Task: estimate the r²SCAN result for orthorhombic Ag5Cu3 in Amm2, no. 38 ([010] axis strained uniaxially by -1.6%).
Answer: volume 15 Å³/atom

Q: What does r²SCAN give for Y3Ag4Al2 in C2/m?
A: The density of states within about 0.2 eV of the Fermi level is 0.602 states/eV per atom.

Q: What does GGA-PBEsol give for orthorhombic CdMgS2 in Pmc2_1, no. 26?
A: The computed band gap is 2.1 eV.

Task: estimate the HSE06 result for BaPdS2 in Cmcm.
Answer: computed smallest direct gap 1.493 eV